Computed values

clean Ge(001)-2x1, reaction PH2C(CH3)3(g) → PH2* + C(CH3)3* (dissociative adsorption; the two halves go to the two atoms of one dimer) at whichever two nearby dimer atoms give the lowest path (bare Ge and bare Ge), 2.56 nm² cell / HSE06-D3(BJ)//r2SCAN+rVV10 (remark: not checked against measurements) / energy of adsorption before reaction, with negative values for bound states: -1.71 eV / energy of the product relative to the separated reactants: -2.18 eV
otherwise H-covered 4H-SiC(0001) with bilayer steps, reaction B(CH3)3(g) → B(CH3)2* + CH3* (dissociative adsorption; B(CH3)2 goes to the C atom and CH3 to the Si atom) at an atom of a step's edge and the lower terrace's nearest (bare C and bare Si), 2.62 nm² cell / RPBE//r2SCAN+rVV10 (remark: not checked against measurements) / energy of adsorption before reaction, with negative values for bound states: 0.19 eV / energy of the product relative to the separated reactants: -1.26 eV
hydroxylated α-Al2O3(0001), with 15.3 bridging OH per nm², reaction O-H* + In(acac)3 → O-In(acac)2* + Hacac (first ligand exchange), 1.37 nm² cell / rev-vdW-DF2//r2SCAN+rVV10 (remark: not checked against measurements) / energy change on reactant adsorption (adsorbed minus separated): -1.72 eV / reaction energy with reactants and products at infinite separation: -0.41 eV / energy of the separated products relative to the separated reactants for the best site identified: -0.88 eV / ΔE (separated reactants → adsorbed products, before desorption): -0.76 eV / energy cost of releasing the product molecule from the surface into the gas phase: 0.35 eV
Si(100)-(2×1) saturated with coadsorbed NH2 and H (one of each per dimer, NH2 in a same-side arrangement along the row), etch step (*Si)2(*SiH)Si(NH2) + HF(g) → (*Si)(*SiH)SiF(NH2) + *SiH (HF breaking the Si-Si back bond), 1.18 nm² cell / RPBE//r2SCAN+rVV10 (remark: not checked against measurements) / energy change on adsorption of the intact reactant (negative if bound): -0.50 eV / E(product) − E(separated reactants): -0.18 eV / reaction energy ΔE at the best site identified (product minus isolated reactants): -0.33 eV
bare β-Si3N4(0001) slab, etch step PF3(g) → F (on 1 Si) + PF2 (on 1 N and 1 Si) (PF3 breaking its P-F bond), 1.50 nm² cell / HSE06-D3(BJ)//r2SCAN+rVV10 (remark: not checked against measurements; the adsorbed state is a chemically bound adduct; the path starts from an adduct; the surface is metastable, as it has a lower form) / energy change on adsorption of the intact reactant (negative if bound): -1.75 eV
α-cristobalite SiO2(101) with 4.9 single silanols per nm², reaction O-BEt2* + NH3 → O-BEt(NH2)* + C2H6 (co-reactant's ligand exchange; following O-H* + BEt3 → O-BEt2* + C2H6; the grafted B is bonded to one O of the surface), 1.63 nm² cell / HSE06-D3(BJ)//r2SCAN+rVV10 with a CCSD(T) cluster correction (remark: not checked against measurements) / energy change on reactant adsorption (adsorbed minus separated): -0.89 eV / reaction energy with reactants and products at infinite separation: -1.16 eV / ΔE (separated reactants → adsorbed products, before desorption): -1.14 eV / energy cost of releasing the product molecule from the surface into the gas phase: -0.03 eV
diamond(100)-(2×1), with one H on each dimer atom, etch step (*C)2(*CH)CH + NF2(g) → (*C)2(*CH)C• + NHF2(g) (NF2• taking H), 1.01 nm² cell / HSE06-D3(BJ)//r2SCAN+rVV10 (remark: not checked against measurements) / energy change on adsorption of the intact reactant (negative if bound): -0.09 eV / ΔE_rxn with reactants and products at infinite separation: 1.33 eV
fluorinated bixbyite In2O3(111) with 3.4 F/nm², ligand transfer F* + SOCl2 → Cl* + SOFCl, which hands Cl to a top In atom (originally bonded to 3 O and 3 F), 1.78 nm² cell / ωB97M-V//r2SCAN+rVV10 (remark: not checked against measurements; the reagent may bind far more strongly at the surface's O) / energy of adsorption before the reaction step (negative if bound): -0.98 eV